Calculated properties

AuAg14Cu in Amm2, orthorhombic was studied in r²SCAN, where its resistivity–mean free path product along the worst axis equals 10.7 ×10⁻¹⁶ Ω m².
Within r2SCAN+U+rVV10, MnBr2Cl in Pnna is found to have a resistivity–mean free path product along the worst axis of 175 ×10⁻¹⁶ Ω m² and a spin polarization of the current of 100 %.
Within r²SCAN, Mo3S4 in P-1, triclinic is found to have a resistivity–mean free path product along the worst axis of 141 ×10⁻¹⁶ Ω m².
Within r²SCAN, NbGe2 in P6422, hexagonal is found to have a resistivity–mean free path product along the worst axis of 18.1 ×10⁻¹⁶ Ω m².